Relaxed structures from a DFT study of an O vacancy near the interface of amorphous HfO2 on monolayer WSe2

They can include metastable forms and reference structures, such as a clean host or a free molecule. Learned potentials proposed many of the starting structures, and made any amorphous part.

A periodic cell (H8Hf50O103Se32W16), relaxed in r2SCAN+rVV10:
209
Lattice="13.1978 0 0 0 11.4296 0 0 0 20.1295" pbc="T T T"
Se 2.049 0.666 1.64
Se 5.361 0.695 1.629
Se 8.678 0.667 1.564
Se 11.97 0.684 1.619
Se 0.406 3.531 1.598
Se 3.683 3.498 1.614
Se 7.014 3.542 1.558
Se 10.336 3.536 1.576
Se 2.046 6.402 1.615
Se 5.316 6.424 1.579
Se 8.67 6.442 1.55
Se 11.983 6.393 1.585
Se 0.412 9.258 1.601
Se 3.683 9.292 1.63
Se 7.052 9.312 1.551
Se 10.325 9.282 1.6
W 8.676 2.576 3.219
W 3.686 5.425 3.247
W 7.017 5.47 3.198
W 10.32 5.46 3.225
W 8.653 8.344 3.249
W 5.388 8.366 3.225
W 2.04 2.579 3.29
W 5.371 2.621 3.265
W 11.955 2.593 3.272
W 0.392 5.435 3.268
W 2.05 8.31 3.279
W 11.967 8.29 3.256
W 0.404 11.145 3.3
W 3.71 11.162 3.305
W 7.058 11.17 3.278
W 10.303 11.18 3.281
Se 5.367 6.427 4.847
Se 0.384 3.549 4.949
Se 3.69 3.541 4.925
Se 7.061 3.58 4.871
Se 10.29 3.565 4.904
Se 2.042 6.391 4.912
Se 8.655 6.408 4.884
Se 11.941 6.393 4.934
Se 3.728 9.241 4.947
Se 10.309 9.26 4.946
Se 2.055 0.675 4.967
Se 5.399 0.736 4.97
Se 8.673 0.696 4.969
Se 11.952 0.696 4.955
Se 0.4 9.233 4.955
Se 7.041 9.289 4.967
H 3.067 5.94 6.947
H 6.015 6.665 7.084
O 5.409 3.463 7.25
H 8.173 8.386 7.261
H 0.366 0.414 7.484
O 3.596 6.149 7.734
O 0.162 10.919 7.713
O 0.908 2.108 7.765
O 10.916 2.533 7.834
Hf 5.907 1.74 8.031
O 6.27 6.346 7.967
O 8.185 8.514 8.227
O 2.768 9.398 8.222
O 4.016 1.017 8.365
O 7.95 1.324 8.43
O 13.023 5.056 8.514
O 1.022 7.684 8.54
O 5.97 10.973 8.453
Hf 12.627 3.171 8.592
Hf 5.003 4.723 8.726
Hf 7.924 10.762 8.764
O 11.985 8.702 8.903
O 10.637 6.537 9.011
Hf 2.343 1.912 9.093
O 3.15 3.8 9.129
Hf 2.95 7.499 9.149
Hf 0.685 9.695 9.076
Hf 4.095 10.475 9.22
Hf 10.107 8.454 9.336
Hf 9.808 2.038 9.351
O 4.913 8.493 9.392
O 8.729 3.784 9.52
O 9.848 10.844 9.534
Hf 12.719 6.72 9.551
Hf 6.727 7.53 9.62
O 5.841 2.931 9.655
O 2.09 11.407 9.856
O 11.586 1.298 10.238
O 0.774 2.885 10.23
O 6.438 5.479 10.248
O 11.245 3.655 10.335
O 4.014 6 10.251
O 7.614 9.498 10.424
Hf 9.883 5.227 10.502
O 1.588 6.25 10.593
O 8.677 7.119 10.599
O 2.21 9.053 10.67
O 12.928 10.585 10.91
Hf 7.335 3.275 10.991
Hf 2.333 4.352 10.993
O 3.168 2.158 11.121
O 8.653 1.595 11.179
O 13.059 8.009 11.216
O 4.527 10.715 11.231
O 10.475 8.912 11.251
Hf 11.017 11.107 11.303
O 11.474 6.082 11.398
O 6.226 7.735 11.671
Hf 12.563 2.641 11.79
Hf 1.522 10.983 11.833
Hf 5.184 5.935 11.927
O 6.327 1.755 12.063
O 8.794 4.457 12.053
Hf 1.652 7.724 12.14
Hf 8.437 8.597 12.12
Hf 4.401 1.211 12.307
O 0.821 4.229 12.351
O 3.681 4.631 12.426
O 6.263 4.284 12.536
O 3.692 7.741 12.567
Hf 5.109 9.243 12.62
O 11.199 1.222 12.742
O 0.716 1.252 12.67
Hf 11.689 7.623 12.704
O 9.227 10.596 12.732
Hf 7.769 0.633 13.001
O 2.959 0.089 13.218
O 1.27 9.481 13.174
O 11.774 3.692 13.351
O 5.731 11.207 13.45
O 0.424 7.052 13.624
O 9.752 8.038 13.563
O 7.059 8.968 13.6
O 11.859 9.505 13.707
O 8.5 2.294 13.812
Hf 7.839 4.3 13.899
O 3.786 2.368 13.961
O 7.967 6.3 14.028
Hf 0.048 5.012 14.146
O 5.217 6.261 14.069
O 11.438 6.156 14.18
Hf 10.52 2.423 14.265
Hf 1.92 1.505 14.427
Hf 4.29 4.278 14.452
O 2.671 5.501 14.64
O 4.764 8.987 14.64
O 0.726 3.093 14.816
Hf 10.185 10.028 14.835
O 7.794 11.331 15.006
O 6.278 3.926 15.093
O 9.579 4.273 15.115
Hf 6.618 7.557 15.095
Hf 0.316 9.389 15.076
Hf 9.749 6.487 15.178
O 10.24 0.663 15.267
Hf 3.477 7.218 15.259
Hf 5.722 10.747 15.448
O 1.252 11.223 15.393
O 2.03 8.524 15.754
O 10.17 8.335 15.962
O 11.924 10.305 16.041
O 11.514 2.612 16.083
O 13.171 5.163 16.163
O 2.317 2.064 16.442
O 7.935 6.798 16.414
O 5.197 7.081 16.405
O 6.131 1.114 16.537
O 4.251 3.927 16.521
O 6.727 9.344 16.517
O 4.063 11.079 16.705
O 12.864 8.003 16.842
Hf 8.333 0.774 16.871
O 8.161 2.852 16.855
Hf 0.278 3.195 16.888
Hf 11.425 0.579 17.129
Hf 6.242 3.408 17.079
O 10.211 5.819 17.095
O 2.965 6.554 17.096
O 9.625 10.581 17.082
Hf 10.108 3.713 17.286
Hf 1.999 0.123 17.357
O 0.115 1.167 17.558
Hf 1.695 7.984 17.833
Hf 10.853 8.892 17.808
Hf 12.386 6.096 17.924
O 9.98 1.665 17.972
Hf 3.247 3.083 18.087
O 6.46 5.138 18.054
O 11.921 4.069 18.17
O 1.412 9.937 18.248
Hf 5.123 0.47 18.333
Hf 8.186 6.427 18.327
Hf 4.753 6.485 18.253
O 1.452 3.743 18.354
O 7.335 0.05 18.463
Hf 7.126 9.435 18.529
O 5.275 2.533 18.616
O 8.899 8.357 18.55
O 3.158 1.087 18.74
O 11.701 10.576 18.716
O 9.016 4.566 18.928
O 0.817 6.594 18.878
O 11.285 7.387 18.942
O 6.487 7.508 18.874
O 3.606 8.088 18.919
O 3.678 4.937 19.128
H 4.105 8.92 19.15
O 5.287 10.071 19.08
H 12.608 10.497 19.055
H 2.762 5.247 19.279
H 8.536 4.005 19.554

A periodic cell (H8Hf50O103Se32W16, charge +2), relaxed in HSE06+D3(BJ):
209
Lattice="13.1978 0 0 0 11.4296 0 0 0 20.1295" pbc="T T T"
Se 8.638 0.667 1.545
Se 6.943 3.52 1.547
Se 8.616 6.396 1.534
Se 1.995 0.658 1.635
Se 5.283 0.692 1.612
Se 11.938 0.676 1.599
Se 0.368 3.521 1.595
Se 3.623 3.5 1.625
Se 10.306 3.516 1.554
Se 2 6.389 1.622
Se 5.255 6.377 1.585
Se 11.938 6.376 1.579
Se 0.372 9.243 1.608
Se 3.613 9.275 1.633
Se 6.967 9.264 1.577
Se 10.293 9.252 1.576
W 5.31 2.599 3.245
W 8.628 2.577 3.179
W 11.911 2.575 3.246
W 6.965 5.436 3.181
W 10.266 5.432 3.193
W 5.297 8.31 3.211
W 8.623 8.297 3.196
W 11.915 8.277 3.238
W 6.985 11.172 3.212
W 10.271 11.157 3.225
W 1.99 2.562 3.279
W 0.347 5.425 3.252
W 3.636 5.414 3.253
W 2.005 8.293 3.278
W 0.355 11.138 3.281
W 3.653 11.154 3.288
Se 7.01 3.546 4.832
Se 5.323 6.392 4.829
Se 8.611 6.387 4.833
Se 6.971 9.252 4.849
Se 2 0.661 4.94
Se 5.358 0.699 4.904
Se 8.626 0.694 4.862
Se 11.891 0.677 4.908
Se 0.333 3.535 4.914
Se 3.642 3.518 4.908
Se 10.237 3.544 4.852
Se 1.985 6.373 4.903
Se 11.882 6.374 4.892
Se 0.341 9.225 4.923
Se 3.678 9.233 4.92
Se 10.255 9.243 4.873
H 5.99 6.559 7.023
H 2.922 5.812 7.075
O 5.418 3.476 7.252
H 0.421 0.454 7.447
H 8.408 7.303 7.4
O 11.018 2.778 7.642
O 1.026 2.202 7.712
O 3.561 6.133 7.721
O 0.202 10.965 7.659
O 6.242 6.262 7.908
Hf 6.002 1.752 8.012
O 8.281 7.952 8.101
O 4.054 0.995 8.231
O 2.772 9.483 8.224
O 8.055 1.366 8.295
Hf 12.725 3.272 8.511
O 13.079 5.153 8.538
O 1.023 7.729 8.578
Hf 5.019 4.724 8.727
O 11.889 8.775 8.949
Hf 2.436 1.947 9.043
O 10.593 6.59 9.013
Hf 0.714 9.725 9.016
Hf 9.837 2.303 9.091
Hf 3.015 7.597 9.078
O 5.022 8.702 9.134
O 6.098 11.308 9.076
O 3.179 3.888 9.2
Hf 4.125 10.569 9.277
O 8.734 3.95 9.449
Hf 9.906 8.502 9.365
O 9.843 10.791 9.431
Hf 12.613 6.834 9.51
Hf 6.647 7.55 9.5
O 5.862 2.897 9.634
O 2.18 0.042 9.875
Hf 7.937 11.332 9.876
O 11.61 1.359 9.966
O 4.44 6.443 10.091
O 7.844 9.255 10.087
O 0.796 2.871 10.18
O 11.257 3.69 10.248
O 6.527 5.363 10.28
Hf 9.9 5.304 10.522
O 1.9 6.254 10.62
O 2.269 9.079 10.671
O 8.579 1.64 10.795
O 8.76 7.085 10.787
O 13.013 10.621 10.796
Hf 7.32 3.398 10.955
Hf 2.274 4.289 11.044
Hf 11.147 11.167 11.005
O 3.204 2.201 11.101
O 13.109 8.012 11.199
O 4.552 10.713 11.325
O 11.538 6.121 11.353
O 10.435 9.041 11.362
O 6.263 7.893 11.61
Hf 12.535 2.61 11.674
Hf 1.569 10.938 11.841
Hf 5.277 6.016 11.903
O 8.817 4.416 12.044
O 8.357 10.752 12.036
O 6.353 1.769 12.11
Hf 1.707 7.69 12.117
Hf 8.377 8.631 12.127
Hf 4.391 1.245 12.316
O 0.735 4.168 12.321
O 3.773 4.729 12.281
O 11.136 1.134 12.523
O 0.675 1.219 12.613
O 6.289 4.317 12.601
Hf 11.704 7.681 12.671
O 3.73 7.766 12.66
Hf 5.091 9.267 12.731
O 2.933 0.147 13.204
O 11.652 3.605 13.237
O 1.335 9.439 13.183
Hf 7.54 0.621 13.289
O 0.426 6.893 13.494
O 7.02 8.993 13.645
O 5.593 11.289 13.64
O 9.673 8.357 13.739
O 8.584 2.271 13.753
O 3.743 2.429 13.905
Hf 7.936 4.302 13.906
O 12.035 9.331 13.886
Hf 13.044 4.965 14.043
O 5.359 6.32 14.035
O 11.298 6.208 14.075
O 8.07 6.303 14.118
Hf 10.548 2.252 14.209
Hf 1.872 1.539 14.393
Hf 4.436 4.277 14.363
O 2.87 5.458 14.604
O 4.809 8.992 14.747
O 0.599 3.056 14.756
O 10.434 0.427 15.074
O 6.386 3.847 15.099
Hf 6.671 7.587 15.138
Hf 10.446 9.804 15.075
O 9.61 4.244 15.192
Hf 3.578 7.188 15.236
Hf 0.483 9.333 15.173
O 7.677 11.408 15.189
Hf 9.763 6.453 15.34
O 1.288 11.255 15.394
Hf 5.611 10.74 15.63
O 2.264 8.592 15.751
O 13.006 5.1 16.036
O 11.435 2.49 16.081
O 12.102 10.192 16.239
O 10.402 8.175 16.274
O 2.269 2.079 16.394
O 5.261 7.016 16.408
O 4.311 3.883 16.461
O 7.982 6.946 16.504
O 0.03 7.775 16.659
O 6.654 9.374 16.675
O 6.084 1.089 16.761
Hf 0.211 3.182 16.829
O 4.017 11.1 16.846
O 8.148 2.745 16.923
O 9.633 10.547 17.044
Hf 11.44 0.525 17.111
Hf 8.263 0.693 17.105
Hf 6.23 3.33 17.086
O 3.009 6.505 17.063
O 10.056 5.741 17.238
Hf 10.084 3.645 17.323
Hf 1.944 0.149 17.368
O 0.082 1.175 17.58
Hf 12.488 6.139 17.829
Hf 1.777 7.95 17.811
O 9.973 1.564 18.001
Hf 3.2 3.121 18.003
O 6.489 5.092 18.025
O 11.913 4.074 18.098
O 1.418 3.827 18.215
Hf 4.737 6.398 18.233
Hf 10.567 8.933 18.167
O 1.408 9.908 18.175
Hf 8.138 6.326 18.379
Hf 5.028 0.518 18.508
O 5.2 2.581 18.668
Hf 6.915 9.353 18.688
O 7.305 11.39 18.677
O 3.072 1.166 18.758
O 8.767 8.346 18.814
O 11.595 10.623 18.838
O 0.856 6.574 18.869
O 11.401 7.4 18.905
O 8.951 4.457 18.992
O 6.418 7.402 18.956
O 3.644 7.998 18.954
O 3.62 4.905 19.137
H 12.507 10.498 19.129
H 2.711 5.238 19.247
H 4.099 8.838 19.208
O 5.149 10.078 19.215
H 8.448 3.889 19.585

A periodic cell (H8Hf50O103Se32W16, charge +1, net moment 1 μB), relaxed in HSE06+D3(BJ):
209
Lattice="13.1978 0 0 0 11.4296 0 0 0 20.1295" pbc="T T T"
Se 2.061 0.685 1.639
Se 5.352 0.715 1.624
Se 8.698 0.696 1.561
Se 11.996 0.697 1.6
Se 0.429 3.549 1.602
Se 3.692 3.525 1.63
Se 7.013 3.548 1.561
Se 10.362 3.547 1.569
Se 2.063 6.418 1.625
Se 5.326 6.409 1.59
Se 8.683 6.429 1.554
Se 11.999 6.405 1.595
Se 0.433 9.269 1.613
Se 3.687 9.308 1.635
Se 7.041 9.293 1.581
Se 10.352 9.28 1.584
W 8.691 2.606 3.201
W 7.03 5.465 3.196
W 10.331 5.46 3.213
W 5.367 8.341 3.218
W 8.688 8.33 3.215
W 11.978 8.308 3.249
W 7.049 11.196 3.229
W 10.334 11.182 3.239
W 2.054 2.589 3.283
W 5.376 2.626 3.256
W 11.975 2.6 3.252
W 3.702 5.444 3.256
W 0.412 5.452 3.261
W 2.072 8.323 3.28
W 0.419 11.166 3.283
W 3.717 11.183 3.296
Se 5.384 6.423 4.839
Se 2.061 0.69 4.946
Se 5.418 0.727 4.917
Se 8.691 0.72 4.88
Se 11.959 0.702 4.914
Se 3.704 3.549 4.91
Se 0.399 3.561 4.92
Se 7.069 3.576 4.851
Se 10.31 3.568 4.874
Se 2.053 6.404 4.905
Se 8.673 6.416 4.852
Se 11.952 6.404 4.905
Se 0.411 9.255 4.928
Se 3.743 9.262 4.925
Se 7.034 9.279 4.865
Se 10.322 9.272 4.891
H 2.952 5.813 7.074
H 6.011 6.54 7.068
O 5.436 3.47 7.269
H 8.306 7.449 7.372
H 0.38 0.415 7.497
O 0.994 2.205 7.737
O 3.573 6.124 7.741
O 0.144 10.932 7.709
O 11.026 2.551 7.771
O 6.267 6.236 7.949
Hf 5.977 1.735 8.027
O 8.206 8.056 8.114
O 4.014 1.008 8.243
O 2.745 9.447 8.226
O 8.024 1.337 8.396
O 13.022 5.156 8.474
Hf 12.706 3.274 8.556
O 0.999 7.702 8.609
Hf 5.017 4.701 8.762
O 11.864 8.734 8.905
O 10.53 6.566 8.996
O 6.034 11.233 8.972
Hf 2.404 1.944 9.067
Hf 2.998 7.577 9.102
Hf 0.643 9.694 9.083
O 3.171 3.876 9.227
O 5 8.689 9.21
Hf 9.902 2.108 9.261
Hf 4.069 10.551 9.265
Hf 9.895 8.492 9.357
Hf 12.556 6.809 9.488
O 8.734 3.754 9.556
Hf 6.643 7.516 9.556
O 9.834 10.836 9.618
O 5.826 2.846 9.662
O 2.096 0.034 9.846
Hf 7.833 11.271 9.854
O 4.461 6.423 10.094
O 0.758 2.877 10.21
O 11.26 3.652 10.248
O 7.868 9.262 10.193
O 11.524 1.278 10.302
O 6.505 5.289 10.306
Hf 9.834 5.248 10.507
O 1.94 6.241 10.641
O 8.668 7.029 10.724
O 2.218 9.085 10.667
O 12.959 10.568 10.915
O 8.494 1.393 11.024
Hf 7.266 3.331 11.016
O 3.172 2.164 11.124
Hf 2.265 4.271 11.082
O 13.097 7.931 11.172
O 11.467 6.073 11.338
O 10.453 8.879 11.29
O 4.422 10.726 11.311
Hf 11.049 11.042 11.348
O 6.276 7.842 11.65
Hf 12.517 2.582 11.77
Hf 1.572 10.974 11.831
Hf 5.247 6.001 11.932
O 8.783 4.389 12.059
Hf 1.697 7.698 12.111
O 6.315 1.787 12.162
Hf 8.416 8.574 12.164
Hf 4.39 1.228 12.348
O 3.741 4.719 12.327
O 0.758 4.192 12.373
O 0.713 1.248 12.645
O 6.244 4.306 12.627
O 3.726 7.784 12.597
Hf 11.691 7.592 12.672
Hf 5.126 9.287 12.685
O 11.221 1.149 12.778
O 9.261 10.588 12.831
Hf 7.663 0.509 13.131
O 1.288 9.467 13.172
O 2.927 0.135 13.26
O 11.702 3.638 13.311
O 0.428 6.953 13.538
O 9.746 8.034 13.597
O 5.636 11.236 13.566
O 8.536 2.244 13.729
O 7.067 8.972 13.678
O 11.895 9.451 13.692
O 3.733 2.431 13.932
Hf 7.881 4.249 13.923
Hf 13.139 4.973 14.134
O 11.394 6.133 14.135
O 5.272 6.308 14.061
O 7.986 6.26 14.072
Hf 10.503 2.343 14.279
Hf 1.889 1.534 14.428
Hf 4.391 4.288 14.414
O 2.799 5.478 14.644
O 4.765 8.986 14.703
O 0.651 3.078 14.827
Hf 10.25 9.979 14.828
O 6.336 3.897 15.138
O 9.585 4.222 15.146
Hf 6.631 7.546 15.128
Hf 0.359 9.422 15.054
O 7.693 11.345 15.105
Hf 9.744 6.47 15.207
O 10.178 0.611 15.314
Hf 3.498 7.212 15.269
O 1.272 11.231 15.406
Hf 5.659 10.732 15.555
O 2.001 8.483 15.755
O 10.208 8.309 15.989
O 11.954 10.326 15.995
O 11.484 2.557 16.11
O 13.111 5.15 16.151
O 2.299 2.06 16.436
O 7.955 6.826 16.447
O 5.205 7.039 16.419
O 4.29 3.89 16.5
O 6.685 9.334 16.595
O 6.105 1.099 16.659
O 4.041 11.069 16.8
O 8.162 2.799 16.906
Hf 0.241 3.187 16.898
O 12.844 7.99 16.91
Hf 8.33 0.729 16.957
Hf 6.244 3.378 17.117
O 10.183 5.779 17.115
O 2.967 6.57 17.111
Hf 11.414 0.537 17.156
O 9.649 10.549 17.156
Hf 10.098 3.674 17.309
Hf 1.978 0.141 17.383
O 0.102 1.161 17.575
Hf 1.673 7.976 17.843
Hf 12.38 6.085 17.942
Hf 10.826 8.852 17.855
O 9.985 1.629 18.021
Hf 3.239 3.093 18.055
O 6.466 5.125 18.073
O 11.912 4.05 18.18
O 1.448 3.753 18.328
Hf 8.181 6.405 18.345
Hf 4.744 6.473 18.264
O 1.397 9.935 18.254
Hf 5.103 0.48 18.425
O 7.338 0.01 18.554
O 8.869 8.344 18.619
Hf 7.082 9.402 18.576
O 5.245 2.549 18.668
O 11.787 10.503 18.701
O 3.131 1.118 18.762
O 0.808 6.585 18.899
O 6.472 7.472 18.925
H 12.736 10.382 18.88
O 9.004 4.544 18.959
O 11.235 7.323 18.972
O 3.598 8.073 18.95
O 3.654 4.932 19.132
H 2.735 5.238 19.234
H 4.092 8.901 19.175
O 5.269 10.072 19.164
H 8.502 3.982 19.557

A periodic cell (H8Hf50O103Se32W16), relaxed in HSE06+D3(BJ):
209
Lattice="13.1978 0 0 0 11.4296 0 0 0 20.1295" pbc="T T T"
Se 8.667 6.426 1.547
Se 2.04 0.681 1.628
Se 5.336 0.711 1.613
Se 8.679 0.692 1.556
Se 11.975 0.694 1.596
Se 0.408 3.542 1.593
Se 3.674 3.518 1.617
Se 6.996 3.542 1.55
Se 10.343 3.54 1.562
Se 2.04 6.413 1.609
Se 5.309 6.406 1.574
Se 11.977 6.402 1.581
Se 0.411 9.266 1.602
Se 3.667 9.305 1.619
Se 7.025 9.29 1.572
Se 10.332 9.277 1.578
W 5.359 2.62 3.246
W 8.672 2.603 3.196
W 11.956 2.595 3.248
W 0.392 5.447 3.248
W 3.681 5.44 3.238
W 7.01 5.459 3.183
W 10.315 5.453 3.205
W 5.348 8.338 3.203
W 8.669 8.326 3.209
W 11.959 8.303 3.24
W 7.028 11.191 3.222
W 10.315 11.178 3.235
W 2.036 2.584 3.272
W 2.053 8.319 3.265
W 0.4 11.161 3.275
W 3.698 11.179 3.282
Se 7.046 3.575 4.843
Se 5.36 6.418 4.819
Se 8.653 6.407 4.838
Se 2.044 0.685 4.937
Se 5.394 0.721 4.905
Se 8.668 0.716 4.875
Se 11.943 0.697 4.911
Se 3.688 3.547 4.899
Se 0.385 3.556 4.913
Se 10.292 3.563 4.872
Se 2.034 6.399 4.889
Se 11.935 6.399 4.895
Se 0.394 9.249 4.918
Se 3.723 9.257 4.91
Se 7.011 9.273 4.857
Se 10.304 9.266 4.885
H 2.878 5.761 7.094
H 5.852 6.654 7.062
O 5.447 3.427 7.271
H 8.444 7.219 7.304
H 0.363 0.367 7.534
O 3.545 6.102 7.697
O 0.14 10.868 7.696
O 0.94 2.102 7.766
O 10.983 2.496 7.824
O 6.161 6.304 7.906
O 8.355 7.863 8.016
Hf 5.956 1.726 8.111
O 2.813 9.378 8.191
O 4.019 0.954 8.274
O 7.956 1.362 8.479
O 13.059 5.066 8.475
Hf 12.683 3.19 8.61
O 1.022 7.682 8.552
Hf 4.988 4.708 8.727
O 11.917 8.662 8.923
O 10.649 6.44 9.021
O 6.022 11.155 8.998
Hf 2.388 1.889 9.077
O 3.163 3.793 9.144
Hf 2.974 7.52 9.114
Hf 0.644 9.662 9.102
Hf 9.912 2.012 9.341
Hf 9.985 8.306 9.336
O 4.989 8.522 9.337
Hf 4.066 10.474 9.281
Hf 6.812 7.485 9.507
O 8.764 3.735 9.597
Hf 12.705 6.713 9.554
O 5.806 2.918 9.705
O 9.852 11.162 9.707
O 2.091 11.391 9.803
Hf 7.801 11.228 9.926
O 8.032 9.225 9.985
O 0.824 2.911 10.225
O 6.469 5.478 10.204
O 4.067 6.048 10.206
O 11.704 1.322 10.297
O 11.292 3.639 10.31
Hf 9.903 5.191 10.564
O 1.623 6.229 10.603
O 2.235 9.026 10.623
O 8.761 7.03 10.691
O 13.036 10.574 10.924
Hf 7.3 3.31 11.025
Hf 2.34 4.348 11.002
O 8.418 1.45 11.097
O 3.177 2.096 11.107
O 13.096 8.009 11.203
O 10.473 8.961 11.244
O 4.276 10.727 11.341
O 11.535 6.072 11.382
Hf 11.137 11.089 11.351
O 6.353 7.839 11.596
Hf 12.618 2.614 11.804
Hf 1.675 10.972 11.833
Hf 5.21 6.04 11.898
O 8.819 4.376 12.088
Hf 1.692 7.716 12.127
Hf 8.422 8.735 12.097
O 6.285 1.857 12.239
Hf 4.383 1.252 12.393
O 0.855 4.201 12.381
O 3.741 4.671 12.382
O 6.302 4.397 12.538
O 3.781 7.763 12.479
Hf 5.221 9.323 12.609
O 0.759 1.226 12.653
Hf 11.681 7.632 12.671
O 11.266 1.197 12.766
O 9.36 10.64 12.894
Hf 7.646 0.488 13.075
O 1.349 9.47 13.17
O 2.947 0.145 13.338
O 11.752 3.673 13.326
O 5.639 11.237 13.541
O 0.432 7.016 13.574
O 9.739 8.062 13.557
O 8.557 2.245 13.747
O 7.116 8.955 13.689
O 11.922 9.481 13.699
Hf 7.862 4.222 13.921
O 3.709 2.444 13.966
Hf 13.188 5.002 14.119
O 7.982 6.224 14.102
O 11.415 6.167 14.145
O 5.244 6.299 14.054
Hf 10.516 2.367 14.257
Hf 4.317 4.324 14.415
Hf 1.882 1.525 14.45
O 2.736 5.547 14.63
O 4.788 8.983 14.634
O 0.668 3.095 14.835
Hf 10.25 9.999 14.799
O 6.271 3.872 15.084
O 9.597 4.239 15.139
Hf 6.634 7.535 15.082
Hf 0.349 9.399 15.078
O 7.683 11.346 15.091
Hf 9.744 6.485 15.174
O 10.197 0.633 15.313
Hf 3.507 7.256 15.263
O 1.241 11.233 15.437
Hf 5.648 10.731 15.523
O 2.062 8.56 15.773
O 10.209 8.323 15.972
O 11.941 10.318 16.027
O 11.492 2.577 16.107
O 13.133 5.164 16.14
O 7.956 6.879 16.439
O 5.207 7.076 16.406
O 2.291 2.068 16.462
O 4.252 3.938 16.516
O 6.084 1.125 16.622
O 6.661 9.351 16.584
O 12.921 8.002 16.828
O 4.034 11.074 16.789
Hf 8.311 0.758 16.91
O 8.143 2.834 16.873
Hf 0.238 3.205 16.897
Hf 11.4 0.564 17.145
Hf 6.214 3.382 17.073
O 10.17 5.808 17.105
O 2.972 6.587 17.1
O 9.614 10.58 17.157
Hf 10.094 3.7 17.279
Hf 1.96 0.146 17.396
O 0.09 1.178 17.589
Hf 1.691 8 17.835
Hf 10.779 8.901 17.832
Hf 12.385 6.123 17.891
O 9.967 1.663 17.998
O 6.467 5.134 18.034
Hf 3.226 3.103 18.069
O 11.906 4.094 18.16
Hf 4.749 6.476 18.238
O 1.436 3.76 18.348
Hf 8.177 6.419 18.314
O 1.398 9.948 18.293
Hf 5.099 0.489 18.395
O 7.317 0.034 18.517
Hf 7.074 9.419 18.543
O 5.242 2.558 18.648
O 8.865 8.365 18.624
O 11.75 10.535 18.712
O 3.132 1.121 18.77
O 8.998 4.559 18.942
O 0.801 6.61 18.877
O 11.268 7.383 18.928
O 6.471 7.483 18.91
O 3.616 8.077 18.948
H 12.695 10.407 18.897
O 3.651 4.951 19.137
H 2.733 5.262 19.231
H 4.114 8.905 19.167
O 5.272 10.088 19.164
H 8.474 3.986 19.51
